* monoclinic HfO2 (P21/c), F on O's site next to Lu on Hf's site, in its lowest form at each charge: r²SCAN (remark: not checked against measurements) lowest principal value of the elastic dipole (positive if it expands the crystal) (charge 0) 3.4 eV, middle principal value of the elastic dipole (positive if it expands the crystal) (charge 0) 5.8 eV, highest principal value of the elastic dipole (positive if it expands the crystal) (charge 0) 9.1 eV